DFT results

Q: What does r²SCAN give for TaN in I4₁md, tetragonal?
A: The heat of formation is -1.3 eV atom⁻¹.
In experiments on TaN (hexagonal), the formation enthalpy is -251 kJ/mol (298 K).